Calculated properties

- TiAgSmO$_{4}$ [P$\bar{4}$2$_{1}$m]: r2SCAN meta-GGA formation energy from the elements -2.82 eV atom⁻¹
- CdPt$_{2}$Sc [Fm$\bar{3}$m]: r2SCAN meta-GGA mean atomic volume 17.3 Å³ per atom
- Ga$_{3}$Ni$_{8}$LiO$_{16}$ [Pm]: r2SCAN meta-GGA bulk modulus K 202 GPa
- In$_{4}$Mg$_{4}$SiTe$_{12}$ [C2]: r²SCAN+rVV10 bulk modulus K 27 GPa